Task: estimate the RPBE on r2SCAN+rVV10 geometries result for single Ir atom on unsupported 1H-phase MoS2 monolayer with one substitutional O at an upper-face S site (remark: the same calculation in r2SCAN+rVV10 missed its lab check).
Answer: energy relative to the free atom (at the transition state for passing through) 0.70 eV and energy relative to an adatom on the pristine sheet (at the transition state for passing through) 3.15 eV

Q: What does HSE06 on r2SCAN geometries give for an O atom (bonded to 2 In and 1 Ga at 1.93 to 2.20 Å) in amorphous InGaZnO4 (defect-free, quenched sample 4) (remark: such values missed their lab check; a learned potential made the glass)?
A: The quadrupole coupling C_Q of ¹⁷O is 4.65 MHz.

Q: What does ωB97M-V//r2SCAN+rVV10 give for HCl adsorbed on silicon (100)-(2×1) terminated with one Cl per dimer atom (undissociated, 0.85 molecules/nm²) (remark: not checked against measurements)?
A: The adsorption energy (negative if bound) is -0.16 eV.

Task: estimate the LC-ωPBE-D3(BJ)/SMD//B3LYP-D4 result for H3PO4-assisted hydrolysis of the Si–N bond in the SiCN cluster model Si(NH2)3-NHCH3 in aqueous solution (3 added explicit waters, c(etchant) = 1 mol/L, along the associative path) (remark: this method missed its lab check; the change with temperature is unreliable; probably overstates the barrier, as another protonated group would leave first; another path, with a much lower barrier, may be taken instead; ωB97M-V's Si-N barriers are far below those from measured etch rates).
Answer: log10 of the Eyring rate per bond in s⁻¹ (80 °C, 1 mol/L of etchant) 5.8 and log10 of the Eyring rate per bond in s⁻¹ (160 °C, 1 mol/L of etchant) 7.3

Q: What does r2SCAN give for N_i in nickel monosilicide (#62) (lowest-energy site, N coordinated by 2 Si and 3 Ni)?
A: The Bader charge of N is -1.94 e and the Bader volume of N is 10.6 Å³.

Q: What does transition-state theory on optB88-vdW//r2SCAN+rVV10 give for the reaction [C6H15O3Si]* + HfI4 → I* + [C6H15O3Si]HfI3* at a full inhibitor layer of trimethoxy(propyl)silane (bound by Si(nPr)(OMe)3 → SiC6H15O3* + ½ H2; 1.9 per nm²) on Ru(0001) (clean surface) (supercell area 1.57 nm², p_gas = 10 Pa) (remark: not checked against measurements; from a constrained structure, not a true saddle; other bonds change too; the top may be a constrained point on the way into the layer; with estimated vibrations)?
A: The log10 of the net rate per site in s⁻¹, ignoring competing reactions (150 °C) is 4.0, the log10 of the net rate per site in s⁻¹, ignoring competing reactions (250 °C) is 3.9 and the log10 of the net rate per site in s⁻¹, ignoring competing reactions (350 °C) is 3.5.

Task: estimate the ωB97X-D3(BJ) result for gaseous ZrHF2⁻ (singlet, anion of: difluorohydridozirconium).
Answer: Hirshfeld charge on the Zr atom -0.04 e, Hirshfeld charge on the H atom -0.26 e and Hirshfeld charge on each F atom -0.35 e

Task: estimate the r2SCAN+rVV10 result for the reaction O-H* + ZrCl4 → O-ZrCl3* + HCl on amorphous HfO2 film surface with an areal OH density of 6.7/nm² (lateral cell area: 1.19 nm²) (remark: one patch of a glass that a learned potential made).
Answer: H-Cl distance at the transition state (a bond that the reaction forms) 1.65 Å, Zr-O distance at the transition state (a bond that the reaction forms) 2.11 Å, O-H distance at the transition state (a bond that the reaction breaks) 1.11 Å, Zr-Cl distance at the transition state (a bond that the reaction breaks) 3.47 Å, lower bound on the transition state's imaginary frequency 61 cm-1 and zero-point correction to the transition-state energy (relative to the separated reactants) -0.03 eV

Task: estimate the r2SCAN + Landauer transport result for the hcp Ru(0001) / ~10 Å melt-quenched TiN / hcp Ru(0001) junction (small samples, N = 3, lowest-energy one taken, film stack named from the bottom layer upward, close-packed directions parallel) (remark: this method missed its lab check on sharp joins of pure metals; a learned potential made the glass).
Answer: specific resistance 4.37 fΩ m², mean electron reflection probability 88.1 % and Landauer conductance per area 0.2017 ×10¹⁵ S/m²

Q: What does r2SCAN give for Te on O's site in monoclinic ZrO2 (P21/c) (in its lowest form at each charge) (remark: the supercell may bias an open shell's anisotropy; not checked against measurements)?
A: The slope of the formation energy with tensile biaxial strain in the (001) plane (charge -1, Fermi level at the valence band top) is -469 meV/% and the slope of the formation energy with tensile strain under uniaxial stress along [100] (charge -1, Fermi level at the valence band top) is -105 meV/%.

Q: What does r2SCAN give for Zr_i migration in α-aluminum(III) oxide (#167) (path: the lowest for long-range travel along one line, charge +2) (remark: a rival form or path lies close; not checked against measurements)?
A: The lowest principal value of the saddle's elastic dipole less the ground state's orientation average (positive if it expands the crystal) is -2.0 eV, the middle principal value of the saddle's elastic dipole less the ground state's orientation average (positive if it expands the crystal) is 1.5 eV and the highest principal value of the saddle's elastic dipole less the ground state's orientation average (positive if it expands the crystal) is 9.4 eV.

Task: estimate the scalar-relativistic r2SCAN result for the As–Hg pair (neutral atoms, isolated) (spin treatment: unrestricted, state: lowest found).
Answer: net number of unpaired spins (1.5 Å apart) 1, net number of unpaired spins (1.6 Å apart) 1, net number of unpaired spins (1.8 Å apart) 1, net number of unpaired spins (2 Å apart) 1, net number of unpaired spins (2.2 Å apart) 3 and net number of unpaired spins (2.4 Å apart) 3

Task: estimate the r2SCAN+rVV10 result for one silver atom on an unsupported 1T-SnS2 monolayer with two sulfur vacancies, one on each side, at the closest possible distance (in the ground-state configuration).
Answer: distance from the sheet's mid-plane 1.18 Å, Bader charge of Ag 0.19 e, Hirshfeld moment of Ag 0.06 μB, net spin moment 1 μB, shortest Ag-S distance 2.59 Å and shortest Ag-Sn distance 2.86 Å

Q: What does LAK on r2SCAN geometries give for an In atom (bonded to 5 O at 2.05 to 2.46 Å) in amorphous In-Ga-Zn oxide (In:Ga:Zn = 1:4:1) (defect-free, quenched sample 1) (remark: such values missed their lab check, which had only other elements; a learned potential made the glass)?
A: The quadrupole coupling C_Q of ¹¹⁵In is 196 MHz.

Q: What does r2SCAN+rVV10 give for polar orthorhombic (Pca21) HfO2 with Ce on 6.25% of the cation sites (ε = 0% (biaxial), (001) film, Hf30Ce2O64 SQS supercell, uniform P reversal, oxygen moving across the cation planes via a Pbcm structure) (remark: this method missed its lab check; real films switch at far lower fields)?
A: The intrinsic coercive field from the path's steepest slope (forward) is 17.3 MV/cm and the intrinsic coercive field from the path's steepest slope (backward) is 17.3 MV/cm.

Task: estimate the LDA result for a SrTiO3/LaAlO3 superlattice (perovskite structure, (110) orientation) (2 and 2 cation planes in turn, stress-free, space group P2/m, pseudocubic axes a ≤ b, single domain at 0 K and fixed strain) (remark: the same calculation in r2SCAN+rVV10 missed its lab check; omits the quantum motion that keeps real SrTiO3 non-polar).
Answer: mean static permittivity 45.0, static permittivity normal to the layers 43.5, static permittivity along a 41.4, static permittivity along b 39.8 and static permittivity along c 53.9

Task: estimate the ωB97M-V//ωB97X-D3(BJ) result for the gas-phase dissociative ionization e⁻ + Rh(EtCp)(C2H4) → Rh(C2H4)⁺ + EtCp + 2 e⁻ (remark: not checked against measurements).
Answer: thermochemical threshold energy at 0 K 10.18 eV

Task: estimate the PBEsol result for a single Ir adatom at an Al-substituted B-type step of Ir(111), with every second edge atom replaced by Al (remark: the same calculation in r2SCAN+rVV10 missed its lab check on barriers; the adatom is metastable, as it's lower once it enters or rearranges the surface; the added element's arrangement is assumed).
Answer: hopping barrier on the upper terrace 0.332 eV, hopping barrier along the step's foot 0.850 eV, barrier for descending the step by a hop, from its upper edge 0.853 eV, Ehrlich-Schwoebel barrier by a hop (descent saddle less terrace saddle) 0.069 eV, barrier for descending the step by exchange, from its upper edge 0.039 eV and Ehrlich-Schwoebel barrier by exchange (descent saddle less terrace saddle) -0.745 eV

Task: estimate the RPBE ΔSCF on r2SCAN+rVV10 geometries result for a Mo atom (in Cl4Mo; bonded to 4 Cl, and to 2 Ru and Al of the surface) of reacted MoCl5 (split into Cl4Mo (on Al and Ru) and Cl (on Al and Ru)) on bare RuAl(110) (coverage 1.00 per nm²) (remark: its lab check passed, but had no case like this; its calibration, in a metal, may not carry over; other products may be lower; about the mean of a spin-split line; less sure for a transition metal in a compound).
Answer: core-level Mo 3d5/2 binding energy (from the Fermi level, calibrated to one measured line) 228.32 eV

Task: estimate the transition-state theory on rev-vdW-DF2//r2SCAN+rVV10 result for the reaction [C4H9O3P]H* + MoCl5 → [C4H9O3P]MoCl4* + HCl at a full inhibitor layer of butylphosphonic acid (bound by BuPO3H2 + OH* → PC4H10O3* + H2O; 3.4 per nm²) on amorphous SiO2 with 4.1 OH per nm² (1.45 nm² cell, gas at 10 Pa) (remark: not checked against measurements; a chelated product may be lower; one patch of a glass that a learned potential made; the slab has a lower form; with estimated vibrations).
Answer: Arrhenius activation energy of desorption of the gaseous product (400 °C) 0.69 eV and log10 of the rate constant of desorption of the gaseous product in s⁻¹ (400 °C) 11.1

Q: What does RPBE on r2SCAN+rVV10 geometries give for a wurtzite GaN(0001) capacitor with shorted MoSi2(110) electrodes (8 cation planes thick, tetragonal MoSi2 strained to fit the film, single domain) (remark: the same calculation in HSE06 missed its lab check; the electrode is strained by up to 5.8%; an electrode reconstructed; an interface reacted; in GaN, electron barriers came out too high and hole barriers too low)?
A: The electron barrier (interface that the polarization points away from) is 0.57 eV, the electron barrier (interface that the polarization points toward) is 1.15 eV, the hole barrier (interface that the polarization points away from) is 1.43 eV and the hole barrier (interface that the polarization points toward) is 0.85 eV.

Task: estimate the r2SCAN + T-matrix and Boltzmann transport result for Sc_Ga in α-gallium mononitride (direction-averaged value for charge-neutral defects) (remark: this method missed its lab check).
Answer: threshold defect concentration (lowering the lattice thermal conductivity at 300 K by 10%) 2.5e+19 cm⁻³ and threshold defect concentration (lowering the lattice thermal conductivity at 300 K by 50%) 3.2e+20 cm⁻³

Task: estimate the r2SCAN on r2SCAN+rVV10 geometries result for an I atom (in I3Ti; bonded to Ti; one of 2 alike) of reacted TiI4 (split into I3Ti (on Ni) and I (on Al and Ni)) on pristine NiAl(110) (surface coverage 1.08 nm⁻²) (remark: other products may be lower).
Answer: Bader charge of I (ground state) -0.51 e, Bader charge of I (with the core hole, counting its charge) -0.01 e and adsorbate's gain of Bader electrons with the core hole (which overstates the charge transfer) 0.72

Q: What does B3LYP-D4/C-PCM give for the first transition state in the aqueous cleavage of the Ti-N bond of Ti(OH)3-NHTi(OH)3 (a cluster model of the oxidised surface of a nitride of Ti) by H2O2 (keeping its O-O bond) (3 further explicit waters, etchant at 1 mol/L, a path on which the metal first binds the new group; at this point: Ti-O forms)?
A: The Ti-N distance (bond to the leaving group) is 2.108 Å, the magnitude of the imaginary frequency is 70 cm-1, the Ti-O distance (forming bond) is 2.950 Å and the angle between the forming bond and the bond to the leaving group is 100 degrees.